We ran DFT-PBE on Zn on the Tl site (ZnTl) in TlIn in R$\bar{3}$m, no. 166 (1 out of 16) (remark: doubtful) and found that its density of states within about 0.4 eV of the Fermi level is 0.672 states/eV per atom.

We ran DFT (LDA) on Ti on the vanadium site (Ti$_{V}$) in rock-salt VC in Fm$\bar{3}$m, no. 225 (12.5% Ti substitution) and found that its density of states within about 0.4 eV of the Fermi level is 0.487 states/eV per atom.

When In on the Na site (InNa) in NaSn$_5$ in P$\bar{4}$2$_1$m, no. 113 (1 out of 4) is calculated with DFT-r2SCAN, the density of states within about 0.4 eV of the Fermi level is 0.218 states/eV per atom.

When Sb on the Sn site (SbSn) in GeSiCSn in P3m1, no. 156 (1 out of 9) is calculated with PBE+D3(BJ), the density of states within about 0.4 eV of the Fermi level is 0.123 states/eV per atom.

When WVS3Se in P3m1 is calculated with DFT-r2SCAN, the density of states within about 0.4 eV of the Fermi level is 0.129 states/eV per atom, the spin polarisation near the Fermi level is -30.42 % and the largest spin moment on one atom is 0.858 μB.

When Ge substituting for As in Hf3As2S3 in P-62m (1 in 6) is calculated with DFT-PBE, the density of states within about 0.4 eV of the Fermi level is 0.233 states/eV per atom.

When a sheet of PdTa2S3Se3 is calculated with AM05, the density of states within about 0.4 eV of the Fermi level is 0.161 states/eV per atom.

When C on the B site (CB) (3-fold site) in Ru$_2$B$_3$ in P6$_3$/mmc, no. 194 (16.7% C substitution) is calculated with DFT (LDA), the density of states within about 0.4 eV of the Fermi level is 0.475 states/eV per atom.